Computed values

Formula & Space group & Method & Result \\
\hline
Cu4 Ga6 Y1 & P-6m2 & MACE-MPA-0 (machine-learned potential) & single-crystal elastic constant C44 35.66 GPa; Poisson's ratio (Hill) 0.360 \\
Hf2 N4 Nb1 Zr1 & P-6m2 & PET-MAD-S 1.6 (machine-learned potential) & single-crystal elastic constant C44 156.9 GPa; Poisson's ratio (Hill) 0.193; polycrystalline P-wave velocity 6.565 km/s; v$_{t}$ (polycrystal) 4.048 km/s; Debye temperature derived from elastic moduli 590.6 K \\
Ta5 W2 & R-3m & PET-OMAD-S (machine-learned potential) & single-crystal elastic constant C44 40.90 GPa; Poisson's ratio (Hill) 0.402; polycrystalline P-wave velocity 3.801 km/s; v$_{t}$ (polycrystal) 1.541 km/s; Debye temperature derived from elastic moduli 202.0 K \\
Fe6 Ni4 Pd1 Pt1 & P4mm & PET-OMat-S (machine-learned potential) & single-crystal elastic constant C44 112.4 GPa; Poisson's ratio (Hill) 0.272 \\
C3 N4 Ti4 V3 & R3m & MACE-MPA-0 (machine-learned potential) & single-crystal elastic constant C44 203.9 GPa; Poisson's ratio (Hill) 0.242 \\
V3W5 & P4/mmm & MACE-MPA-0 (machine-learned potential) & single-crystal elastic constant C44 76.98 GPa; Poisson's ratio (Hill) 0.356; polycrystalline P-wave velocity 5.463 km/s; v$_{t}$ (polycrystal) 2.580 km/s; Debye temperature derived from elastic moduli 349.4 K \\
Ag3 Cu1 Se8 Y4 & P3m1 & MACE-MPA-0 (machine-learned potential) & single-crystal elastic constant C44 9.71 GPa; ω$_{max}$(Γ) of the simulation cell 206.2 cm-1; mixing enthalpy with respect to P3m1 YCuSe$_{2}$ and P3m1 YAgSe$_{2}$ 7.692 meV per atom; Poisson's ratio (Hill) 0.361; polycrystalline P-wave velocity 3.701 km/s; v$_{t}$ (polycrystal) 1.726 km/s \\
Ti4SnBiN2 & P-6m2 & MACE-MPA-0 (machine-learned potential) & single-crystal elastic constant C44 64.67 GPa; Poisson's ratio (Hill) 0.261; polycrystalline P-wave velocity 5.391 km/s; v$_{t}$ (polycrystal) 3.065 km/s; Debye temperature derived from elastic moduli 411.4 K \\